Computed values

Ca₃Pt₈Y in R3m was studied in r2SCAN, where its calcium 3d density of states at the Fermi energy per eV per calcium atom equals 0.39, its yttrium 4d density of states at the Fermi energy per eV per yttrium atom equals 1.03 and its platinum 5d density of states at the Fermi energy per eV per platinum atom equals 0.67.